Calculations on an unsupported (011) nanosheet comprising 8 cationic layers of orthorhombic Pca21-ZrO$_2$ (polar axis ∥ c, 1 O removed and 1 NH put in instead at each surface of a 38 Å² cell) with one-shot HSE06 on r²SCAN+rVV10 orbitals and geometries (remark: not checked against measurements; includes the effect of the field from its faces' net charge; the bare film is only metastable; it may have no barrier to the lower form; only metastable) yield a reaction energy relative to the bare film per O replaced by NH, with NH$_3$ consumed and H$_2$O released (negative if favorable) of 1.050 eV.
Calculations on a slab model of the tetragonal Hf$_{0.5}$Zr$_{0.5}$O$_2$ (110) surface (P42/nmc, free-standing, 6 cation layers) (Miller indices referred to a 3.6 × 3.6 × 5.2 Å cell, alternating Hf and Zr planes, 2 HF adsorbed per 26 Å² cell on each surface) with LDA on r²SCAN+rVV10 geometries (remark: not checked against measurements; the bare film is only metastable; it may have no barrier to the lower form; only metastable) yield a ΔE$_{ads}$ per HF vs. the bare slab (exothermic if negative) of -2.802 eV.